Calculated properties

An O atom (bonded to 2 In, 1 Ga and 1 Zn; 3.46 Å from the defect) at an O vacancy (charge +2; the missing O was bonded to 2 In and 1 Ga; nearest metals In at 2.3 Å, Ga at 2.6 Å, In at 2.8 Å, Zn at 3.0 Å and In at 3.8 Å) in amorphous In-Ga-Zn oxide (In:Ga:Zn = 4:1:1) was studied in r²SCAN (remark: not checked against measurements; a learned potential made the glass; without the cell's charged background, about 0.2 eV higher per unit of positive charge; with the core hole its sign may differ), where its initial-state O 1s binding-energy shift (relative to its element's mean in the defect-free film) equals 0.37 eV and its initial-state O 1s binding-energy shift (relative to the same atom without the defect) equals 0.17 eV.

Pd on W's site in amorphous W64B20N16 (mean over sites) was studied in PBEsol on r²SCAN geometries (remark: not checked against measurements; a learned potential made the glass), where its substitution energy (against bulk Pd and bulk W) equals 0.44 eV.

An In atom (bonded to 6 O; 3.97 Å from the defect) at an O vacancy holding one H (charge -1; as H on metal; the missing O was bonded to 3 In and 1 Zn; nearest metals In at 2.0 Å, In at 2.0 Å, Zn at 2.3 Å, In at 2.7 Å and Zn at 3.2 Å) in amorphous 4:2:3 indium-gallium-zinc oxide was studied in HSE06 on r²SCAN geometries (remark: such values missed their lab check, which had only other elements; a learned potential made the glass; it may ionize in a larger cell; metals trap two of the electrons, and in HSE06 such forms are almost never as stable as charge +1), where its quadrupole coupling C_Q of ¹¹⁵In equals -185 MHz.

Within HSE06, substitutional Cd on the Ga site adjacent to substitutional Cd on the Ga site in alpha-GaN (charge +1, spin 3/2, about C1 symmetry, nucleus: N with 2 Ga at 1.90 to 1.91 Å and 2 Cd at 2.14 to 2.17 Å, with the most spin) is found to have a principal ¹⁴N hyperfine value (smallest in size) of -1.75 MHz, a principal ¹⁴N hyperfine value (middle in size) of -2.82 MHz, a principal ¹⁴N hyperfine value (largest in size) of 22.1 MHz and a core-polarization part of the isotropic ¹⁴N hyperfine coupling of -9.65 MHz.

The recoil ejection of GeH from the surface of germanium (100)-(2×1) whose dimers each carry one OH and one hydrogen, with all OH on one side of the row (1.28 nm² cell, 0 K, initial velocity along the outward normal given to the whole GeH unit, which is anchored by 3 Ge-Ge bonds and whose Ge sits 2.12 Å below the top atom) was studied in r²SCAN molecular dynamics (remark: not checked against measurements), where its outward kinetic energy left to the GeH once it has escaped (estimated after a recoil of 8.223 eV) equals 0.65 eV.

Y on La's site in hexagonal La2O3 [P-3m1] (charge -1, spin 1/2, about Cs symmetry, nucleus: La with 7 O at 2.31 to 2.76 Å, 3.95 Å from the atom with the most spin, mean of 2 alike) was studied in r²SCAN on HSE06 geometries (remark: hardly checked against measurements for such a metal; the defect's images may have set the spin's place; the orbital term is left out, and may be large; the isotropic part lacks core polarization), where its isotropic ¹³⁹La hyperfine coupling a equals 13.8 MHz and its axial ¹³⁹La hyperfine coupling b (A∥ = a + 2b) equals 0.24 MHz.

Within HSE06-D3(BJ)//r²SCAN+rVV10, the ligand transfer F* + AlCl(CH3)2 → CH3* + AlFCl(CH3), which hands CH3 to a top Zr atom (originally bonded to 6 F) on β-ZrF4(-111) (1.80 nm² cell) (remark: not checked against measurements) is found to have an adsorption energy before reaction (negative if bound) of -1.27 eV, a reaction energy (from the separated reactants to the separated products) of 0.50 eV, a reaction energy (from the separated reactants to the adsorbed products, before desorption) of -1.17 eV and a desorption energy of the gaseous product of 1.67 eV.

Within PBEsol, the band of the W-Cl stretch of Cl bonded to W (one mode per cell) at the reacting site after the step WCl5 → WCl4* + Cl* on bare iridium (111) substrate (computational cell 1.0 nm² in area) (remark: such values missed their lab check in r2SCAN+rVV10; the product may have lower forms) is found to have a harmonic wavenumber of 367 cm-1.

Substitutional Zn on the Al site adjacent to substitutional Zn on the Al site in alpha-Al$_2$O$_3$ (charge +1, spin 3/2, about C1 symmetry, nucleus: Al with 6 O at 1.83 to 1.98 Å, 1.95 Å from the atom with the most spin) was studied in DD-PBE0 on HSE06 geometries (remark: the ground state is unsure), where its quadrupole coupling eQVzz/h of ²⁷Al equals 3.25 MHz and its net spin on the atom (in its Voronoi cell) equals -0.013 electrons.

a single Sn adatom on monolayer MoSe2 was studied in r²SCAN+rVV10 (remark: this method missed its lab check on barriers), where its hopping diffusion barrier in the easiest direction equals 0.193 eV.

Substitutional Mg on the Si site adjacent to substitutional F on the O site in α-quartz SiO$_2$ [#154] (overall spin moment 0 μB when the defect charge is +1, 1 μB when it is 0) was studied in r²SCAN (remark: it has rearranged away from the named sites; the spin is unsure; one vibration describes it poorly; one charge would lose its carrier to a band; such values missed their lab check), where its effective phonon energy (charge +1, along the +1/0 configuration coordinate) equals 48 meV, its Huang Rhys factor (charge 0, from the geometry of charge +1) equals 180, its effective phonon energy (charge 0, along the +1/0 configuration coordinate) equals 29 meV and its emission width at 0 K (electron capture at charge +1) equals 0.94 eV.

Within r²SCAN on HSE06 geometries, C on B's site next to C on N's site in h-BN [P63/mmc] (at the measured lattice, charge -1, spin 1/2, about C2v symmetry, nucleus: B with 3 N at 1.44 to 1.46 Å, 2.49 Å from the atom with the most spin, mean of 2 alike) is found to have a quadrupole coupling eQVzz/h of ¹¹B of 3.40 MHz and a net spin on the atom (in its Voronoi cell) of 0.034 electrons.

wurtzite-structure ZnO with 25% of its cation sites occupied by Ca (film orientation (0001), -2% biaxial strain, Zn$_{36}$Ca$_{12}$O$_{48}$ simulation cell, one quasi-random structure) was studied in PBEsol (remark: not checked against measurements), where its static permittivity perpendicular to c (at fixed strain) equals 8.86 and its static permittivity along c (at fixed strain) equals 10.04.

Substitutional Er on the Ga site in corundum-type Ga$_2$O$_3$ was studied in HSE06 (remark: this charge state isn't settled), where its distance from the Er atom to its nearest neighbour, O (charge +2) equals 2.05 Å and its displacement of the Er atom from the lattice site (charge +2) equals 0.37 Å.

Within harmonic transition-state theory on optB88-vdW//rev-vdW-DF2, the dissociation of adsorbed Al(C$_2$H$_5$)$_3$ into adsorbed Al(C$_2$H$_5$)$_2$ and C$_2$H$_5$ on the Al/Ni-terminated NiAl(110) surface bearing 1.2 acetylacetonate (acac) per nm² (1.64 nm² cell, acac: acetylacetonate) (remark: the same calculation in rev-vdW-DF2 missed its lab check on clean surfaces' barriers; may be too fast, as any rise to the separated fragments isn't counted) is found to have a log10 of the forward rate constant in s⁻¹ (200 °C) of 8.5, a log10 of the forward rate constant in s⁻¹ (300 °C) of 9.2, a log10 of the forward rate constant in s⁻¹ (400 °C) of 9.7 and a log10 of the reaction probability per collision from the gas (300 °C, if the layer doesn't block it) of 0.0.

Within HISS, C on O's site with added H near the interface of amorphous Al2O3 on amorphous InGa3Zn2O8 (1.8 Å into the amorphous InGa3Zn2O8 from interface 1) (remark: one site in one model; one charge is only metastable; the glass itself may hold the carrier; the passivant doesn't stay bonded at the defect; includes a wider rearrangement of the stack; an unsure charge correction; its depth differs with its charge; the same calculation in HSE06 missed its lab check) is found to have a transition level above valence band of amorphous InGa3Zn2O8 (+5/+4) of 4.72 eV and a transition level above valence band of amorphous InGa3Zn2O8 (+3/+2) of 4.72 eV.

Substitutional Si on the In site adjacent to substitutional N on the O site in bixbyite In$_2$O$_3$ [#206] (most stable geometry for each charge state) was studied in HSE06 (remark: the supercell may bias an open shell's anisotropy; not checked against measurements), where its slope of the formation energy with tensile biaxial strain in the (001) plane (charge +3, Fermi level at the valence band top, minimum over orientations) equals -71 meV/%, its slope of the formation energy with tensile biaxial strain in the (001) plane (charge +3, Fermi level at the valence band top, maximum over orientations) equals 112 meV/%, its slope of the formation energy with tensile strain under uniaxial stress along [110] (charge +3, Fermi level at the valence band top, minimum over orientations) equals -65 meV/% and its slope of the formation energy with tensile strain under uniaxial stress along [110] (charge +3, Fermi level at the valence band top, maximum over orientations) equals 72 meV/%.

Within ωB97M-V/C-PCM//B3LYP-D4, the rupture of the B–O bond of B(OH)F-OSi(OH)$_3$ (a molecular model of borosilicate glass) by the H$_2$PO$_4$⁻ anion in water (3 additional explicit H₂O, etchant at 1 mol L⁻¹, associative reaction path) (remark: this method missed its lab check) is found to have a Gibbs energy barrier at 25 °C (largest rise from the reactants or any minimum reached first) of 44.9 kJ/mol and a log10 of the Eyring rate per bond in s⁻¹ (25 °C, 1 mol/L of etchant) of 4.9.

Within CCSD(T)//ωB97X-D3(BJ), the gas-phase ligand exchange TaH2F3 + SiH4 → TaH3F2 + SiH3F (remark: not checked against measurements) is found to have a reaction enthalpy at 298 K of 38.6 kJ/mol.

Within harmonic transition-state theory on rev-vdW-DF2, the reaction MoCp2Cl2* → Mo(cyclo[CCHCHCHCH])CpCl2* + H* on Mo(110) precovered with 9.1 NH per nm² (slab area 1.75 × 10⁻¹⁴ cm² per cell) (remark: this method missed its lab check on clean surfaces' barriers; the layer has a lower arrangement that the search missed; the layer rearranges into a higher form than its reference, and a lower one may exist; the barrier may be too low, as DFT didn't follow the whole path; any barrier to entering the layer is left out; may be too fast, as any rise to the separated fragments isn't counted) is found to have a log10 of the reaction probability per collision from the gas (300 °C, if the layer doesn't block it) of 0.0.

Within HSE06 ΔSCF on r²SCAN+rVV10 geometries, a surface Hf atom (bonded to 4 O, and to 2 Cl of the adsorbate; 0.8 Å below the adsorbate-free surface's top heavy atom) beside reacted TaCl5 (split into Cl4Ta (on Hf and O) and Cl (on Hf)) on bare monoclinic HfO2(001) (coverage 0.95 per nm²) (remark: its lab check passed, but had no case like this; the surface is metastable, as it has a lower form; other products may be lower; less sure for a transition metal in a compound) is found to have a core-level Hf 4f7/2 binding-energy shift (relative to the substrate's own line) of 0.26 eV.

Within optB88-vdW//rev-vdW-DF2, conversion of the ring species cyclo[C(CH$_2$CH$_3$)(SiH)CHCHCHCH]* to cyclo[C(CH$_2$CH$_3$)(Si)CHCHCHCH]* with release of H* onto Co/Si-terminated CoSi$_2$(110) (remark: the same calculation in rev-vdW-DF2 missed its lab check) is found to have an activation barrier from the adsorbed reactant of 0.62 eV.

Within ωB97M-V/SMD//B3LYP-D4, acid hydrolysis of the Zn–Se bond in the ZnSe cluster model Zn(OH)(H$_2$O)$_2$-SeH by aqueous H$_3$O⁺ (3 more waters included explicitly, 1 mol dm⁻³ etchant, proceeds by hydrolysis) (remark: this method missed its lab check; the metal has fewer neighbors than in many solids, so may react far more easily than its film; the metal may hold too few waters; ωB97M-V's barriers on metals are below measured ones) is found to have a Gibbs energy barrier at 25 °C (largest rise from the reactants or any minimum reached first) of 46.3 kJ/mol and a log10 of the Eyring rate per bond in s⁻¹ (25 °C, 1 mol/L of etchant) of 4.7.

A Zn atom (bonded to 4 O; to 5 O without the defect; 2.66 Å from the defect) at interstitial H (charge +1; as a hydroxyl; nearest metals Zn at 2.4 Å, Zn at 2.5 Å, Zn at 2.7 Å, In at 2.8 Å and Zn at 3.0 Å) in amorphous indium zinc oxide with an atomic In:Zn ratio of 1:3 was studied in LAK on r²SCAN geometries (remark: such values missed their lab check; a learned potential made the glass), where its quadrupole coupling C_Q of ⁶⁷Zn equals 30.3 MHz.

Within PBEsol on HSE06 geometries, substitutional C on the N site adjacent to substitutional B on the Si site in sinoite (Si$_2$N$_2$O) (charge -1, spin 1/2, about C1 symmetry, nucleus: C with 1 B at 1.63 Å and 2 Si at 1.81 Å, part of the defect and with the most spin) is found to have an isotropic ¹³C hyperfine coupling a of 52.2 MHz, an axial ¹³C hyperfine coupling b (A∥ = a + 2b) of 62.9 MHz and a net spin on the atom (in its Voronoi cell) of 0.743 electrons.

An O atom (bonded to 2 In and 2 Zn at 1.97 to 2.28 Å) in amorphous indium zinc oxide with an atomic In:Zn ratio of 5:1 (defect-free, melt-quenched sample 4) was studied in LAK on r²SCAN geometries (remark: such values missed their lab check; a learned potential made the glass; the sign means little, as η is near 1), where its quadrupole coupling C_Q of ¹⁷O equals -3.05 MHz.

Within ωB97M-V/SMD//B3LYP-D4, the second intermediate in the aqueous cleavage of the Si-Si bond of Si(OH)2-Si on an edge of a ten-atom cage cut from silicon and capped with H, as on a (100) face (a cluster model of silicon) by HF2⁻ with NH4⁺ (3 further explicit waters, etchant at 1 mol/L, its parts already together, associative path; at this point: with the bond broken and a new group on the center) is found to have an intrinsic atomic orbital charge on the central Si of 1.59 e, an intrinsic atomic orbital charge on the leaving Si of -0.42 e and a Si-F Wiberg bond order (new bond) of 0.61.

Within HISS, an O vacancy near the interface of a SiO$_2$ layer on the polar faces of Al$_{0.25}$Ga$_{0.75}$N (3.0 Å into the amorphous SiO2 from interface 1, the metal face, (0001), of Al0.25Ga0.75N against SiO2, total charge 0, reaction: Si-Si + a free H atom → Si• + H-Si, or a bridge of H) (remark: one path at one site in one model; not checked against measurements) is found to have an energy of the initial state relative to the neutral site alone and a free H atom of 0.04 eV, an energy of the transition state relative to the neutral site alone and a free H atom of 0.28 eV and an energy of the final state relative to the neutral site alone and a free H atom of -0.54 eV.

Within PBEsol (partly with r²SCAN force constants) + T-matrix, substitutional Mn on the In site in rhombohedral ZnInGaO$_4$ [#160] (ordered configuration, +1 charge state, 3 unpaired spins) (remark: not checked against measurements; the defect's scattering is probably a little low; a charged defect's resonance can depend on the cell's size; leaves out scattering by the defect's spin or reorientation; the change in the bonds probably reaches beyond the atoms calculated; the real, disordered material conducts heat much less well) is found to have a lowest resonant phonon-scattering frequency (sharp or broad, from the scattering phase shifts) of 2.4 THz.

The band of the C-H stretch of CH3 bonded to Al and Ru (one mode per cell) at the reacting site after the step AlMe3 → AlMe2* + Me* on bare ruthenium (0001) substrate (computational cell 1.0 nm² in area) was studied in r²SCAN+rVV10 (remark: such values missed their lab check in r2SCAN+rVV10; the product may have lower forms), where its harmonic wavenumber equals 2977 cm-1, its anharmonic wavenumber (Morse estimate) equals 2844 cm-1 and its harmonic wavenumber with D in place of H equals 2193 cm-1.

Within B3LYP-D4/C-PCM, the second activated complex formed as H$_3$PO$_4$ splits the silicon–oxygen bond of Si(OH)$_3$-OSi(OH)$_2$F (a cluster mimicking SiO$_2$) in aqueous solution (3 further explicit waters, etchant at 1 mol/L, associative path; at this point: H transfer) is found to have a Si-O distance (bond to the leaving group) of 1.659 Å and a magnitude of the imaginary frequency of 474 cm-1.

an unbroken Al-Sn bond near the interface between amorphous Al$_2$O$_3$ and SnO(001) (0.7 Å into the SnO from interface 1, total charge 0, reaction: Al-Sn + HF → Al-F + H-Sn) was studied in HISS (remark: one path at one site in one model; may include a change elsewhere in the stack; the end differs between HSE06 and r2SCAN; not checked against measurements), where its energy of the final state relative to the neutral site alone and HF in the gas equals -0.45 eV.